Computed values

- AlN (aluminum nitride), $\mathrm{Hf_{Al}}$–$\mathrm{H_{i}}$, charge -1, spin 1/2, about C1 symmetry, nucleus: Al with 4 N at 1.88 to 1.90 Å, 3.2 Å from the atom with the most spin: HSE06 (remark: the sign means little, as η is near 1) ²⁷Al nuclear quadrupole coupling constant (NQCC) 1.95 MHz, η 0.98